Simulation summary

## reaction Rh(Me-amd)(CO)* → Rh(Me-amd)* + CO* on Al/Rh-terminated RhAl(110), Me-amd: N,N'-dimethylacetamidinate
r2SCAN+rVV10//rev-vdW-DF2 results
remark: the same calculation in rev-vdW-DF2 missed its lab check
activation barrier relative to the adsorbed reactant: 0.82 eV

## reaction CH3C(CH2)CH2* → tmm* + H* on Ru/Si-terminated CsCl-type RuSi(110), tmm: trimethylenemethane
r2SCAN+rVV10//rev-vdW-DF2 results
remark: the same calculation in rev-vdW-DF2 missed its lab check
activation barrier relative to the adsorbed reactant: 1.15 eV

## the reaction W((CH3)3CN)2(N(CH3)2)2* → W((CH3)3CN)2(N(CH3)2)* + N(CH3)2* on Si-terminated tetragonal WSi2(112)
rev-vdW-DF2 results
remark: this method missed its lab check
activation barrier relative to the adsorbed reactant: 0.62 eV
transition-state energy relative to the gas-phase reactant: -2.17 eV

## reaction Ir(acac)* → Ir(CH3C(O)CHC(CH2)O)* + H* on Al/Ir-terminated IrAl(110), acac: acetylacetonate
optB88-vdW//rev-vdW-DF2 results
remark: the same calculation in rev-vdW-DF2 missed its lab check
activation barrier relative to the adsorbed reactant: 0.76 eV